Calculated properties

| Crystal | Symmetry | Method | E_form [eV per atom] |
|---|---|---|---|
| rhombohedral Yb2Au3Sn2 | R-3m | r2SCAN+rVV10 | -0.8 |
| triclinic HfIr7N16 | P1 | r²SCAN | 0.2 |
| Ag8In7HfTe8Se8 | C2 | r2SCAN+rVV10 | -0.4 |
| orthorhombic Sc11Mg9Ni4 | Cmmm | r2SCAN+rVV10 | -0.2 |